TaNiAl2 (I-4m2) by DFT-PBE => a-axis lattice constant 3.809 Å, lattice parameter c 8.172 Å
LiCoO2 (P4/mmm), F substituting for O (next to 2 Co and 4 Li), 25% F by DFT (LDA) => N(E) within ~0.4 eV of E_F 0.740 states/eV per atom, spin polarization near the Fermi level -57.20 %, total magnetization of the cell 3 Bohr magnetons, maximum local spin moment 1.688 Bohr magnetons
manganese telluride (MnTe) (Cmc21, No. 36), neutral manganese on the tellurium site, Mn-rich case, periodic cell with 32 atoms by DFT (r2SCAN) (remark: doubtful: it includes the strain energy of another functional's geometry) => energy of formation 2.50 eV
Y2Sc4In2CN7 (Fdd2, No. 43), far configuration by DFT-PBE => closest separation of the C atom pair 5.727 Å
HfTiNb4Mn2P4 (Pm, No. 6) by MACE-MPA-0 (machine-learned potential) => formation enthalpy -0.83 eV/atom
WSeTe (P63mc, No. 186), freestanding sheet, 3 layers thick by rev-vdW-DF2 => mean nearest-neighbor separation 2.616 Å, height difference Δz between the highest and lowest atoms 17.12 Å, average layer spacing d_avg 6.805 Å
1T-SnSe2 (P-3m1), sheet, 3 layers by PBE+D3 => calculated E_g (direct) 0.916 eV; vs experiment: bulk SnSe2 (CdI2 type (C6), P-3m1): smallest direct gap = 1.62 eV (direct transition, optical absorption)
SnPtS2Se2 (Pm, No. 6), freestanding sheet, 1-layer by PBE+D3(BJ) (remark: doubtful) => average electron effective mass 0.47 m₀
Si2N2O, slab cut parallel to the (110) plane, thickness ≈ 14 Å, As substituted for the outermost N by revPBE+D3 => electron affinity 4.47 eV
Cd4SeS3 (P-43m, No. 215) by Stillinger-Weber (force field) => bulk elastic modulus 59 GPa
In3Ga2AsSb4 (R3m, No. 160) by PET-OMat-S (machine-learned potential) (remark: without LO-TO splitting) => maximum zone-center phonon frequency (no LO-TO splitting) 228 cm⁻¹
scandium copper sulfide (ScCuS2) (P3m1, No. 156), (11-20) slab, 5.6 Å thick by DFT-PBE => electron affinity 3.97 eV
Pb2HfZrS6 (Pmc21) by WC (remark: doubtful: it includes the strain energy of another functional's geometry) => mixing energy relative to PbZrS3 and PbHfS3 in the Pnma structure 0.240 meV/atom
B3 AlP by GFN1-xTB (tight binding) => Hill-averaged shear modulus G_H 36.63 GPa, isotropic Young's modulus in the Voigt–Reuss–Hill (VRH) scheme 93.19 GPa, elastic stiffness coefficient c11 101.5 GPa, elastic stiffness coefficient c12 51.41 GPa, elastic stiffness coefficient c44 47.29 GPa, polycrystalline Poisson's ratio ν (Hill average) 0.272
SbBN2 (P3m1, No. 156) by r2SCAN+rVV10 (remark: doubtful: the average over energy may be far from the value at the Fermi level itself, and can even change the other way) => N(E) within ~0.4 eV of E_F 0.016 states/eV per atom
LaI3 (R-3) by PBE+D3(BJ) => calculated E_g (direct) 3.045 eV